Simulation summary

Sc3RhCu [Cmcm, #63] was studied in r2SCAN, where its N(E_F) equals 0.70 per eV per atom.